Computed values

Task: estimate the r2SCAN result for LaPdAl (space group P-62m).
Answer: E_form -0.83 eV per atom

Q: What does r2SCAN+rVV10 give for Sr3SiH2 (space group Cmcm)?
A: The E_form is -0.53 eV per atom.

Q: What does r2SCAN give for La2Pd3Sn4Ge (space group P-4m2, No. 115)?
A: The E_form is -0.74 eV per atom.

Q: What does r2SCAN+rVV10 give for C13H13NO2S (space group P21)?
A: The E_form is -0.11 eV per atom.